Task: estimate the HSE06 result for a random solid solution of Pt₀.₂₅Pd₀.₇₅S [P4₂/m, #84].
Answer: calculated E_gap 0.96 eV

Q: What does r2SCAN+rVV10 give for Cu₂TeBr₈ [C2/m, #12]?
A: The calculated E_gap is 0.35 eV.

Q: What does HSE06 give for a random solid solution of Gd₀.₅Dy₁.₅O₃ [Ia3̄, #206] (remark: 4f levels left out)?
A: The calculated E_gap is 5.37 eV.

Task: estimate the r2SCAN result for Ta₅VC₆ [C2/m, #12].
Answer: calculated E_gap 0.00 eV

Task: estimate the HSE06 result for a random solid solution of Fe₀.₂₅Sc₀.₇₅F₃ [R3̄c, #167].
Answer: calculated E_gap 5.66 eV

Task: estimate the r2SCAN result for RuSb [Pnma, #62].
Answer: calculated E_gap 0.00 eV
Experiment gives it a band gap of 0 eV (a metal, no gap).

Task: estimate the r2SCAN result for wurtzite AlN [P6₃mc, #186].
Answer: calculated E_gap 4.88 eV
In the lab, it shows a band gap of 6.2 eV (adamantine, 300 K).

Q: What does r2SCAN+rVV10 give for ThSb [Fm-3m]?
A: The calculated E_gap is 0.00 eV.

Q: What does HSE06 give for a random solid solution of Cd₀.₃₇₅Zn₀.₆₂₅GeAs₂ [I4̄2d, #122]?
A: The calculated E_gap is 0.85 eV.

Q: What does HSE06 give for a random solid solution of Cu₂Zn₀.₅Mn₀.₅SiS₄ [Pmn2₁, #31]?
A: The calculated E_gap is 2.73 eV.

Q: What does HSE06 give for a random solid solution of CdSe₀.₅Te₀.₅ [P6₃mc, #186]?
A: The calculated E_gap is 1.43 eV.

Task: estimate the HSE06 result for a random solid solution of Cd₀.₇₄₃Zn₀.₂₅₇Se [F4̄3m, #216].
Answer: calculated E_gap 1.70 eV

Q: What does r2SCAN give for ZrSnTe [P4/nmm, #129]?
A: The calculated E_gap is 0.00 eV.

Task: estimate the HSE06 result for a random solid solution of MgSiP₁.₇₆₇As₀.₂₃₃ [I4̄2d, #122].
Answer: calculated E_gap 1.94 eV

Q: What does r2SCAN give for MnCu₄In [P6₃mc, #186]?
A: The calculated E_gap is 0.00 eV.

Task: estimate the r2SCAN result for rutile (TiO₂).
Answer: calculated E_gap 2.22 eV
Measurements on it find a band gap of 3.0 eV (rutile, direct).